First-principles data

HSE06 hybrid DFT run on cubic SrTiO3, point defect Ca_Ti finished: closest calcium–oxygen distance, charge state 0 = 2.14 Å, Δr(Ca) from the lattice site, q = 0 = 0.19 Å, closest calcium–oxygen distance, charge state -2 = 2.16 Å, Δr(Ca) from the lattice site, q = -2 = 0.00 Å
HSE06 hybrid DFT run on cubic La2O3, point defect Ca_La, on the 24d site with 6 O neighbours at a mean 2.45 Å finished: closest calcium–oxygen distance, charge state +2 = 2.20 Å, Δr(Ca) from the lattice site, q = +2 = 0.53 Å, closest calcium–oxygen distance, charge state +1 = 2.34 Å, Δr(Ca) from the lattice site, q = +1 = 0.26 Å, closest calcium–oxygen distance, charge state -1 = 2.44 Å, Δr(Ca) from the lattice site, q = -1 = 0.02 Å